First-principles data

Within vdW-DF, ZnSnO2 (space group P4mm) is found to have an energy of formation of -1.30 eV/atom. Within PBE+U, BaSmMn4O7 (space group P1) is found to have an energy of formation of -2.49 eV/atom.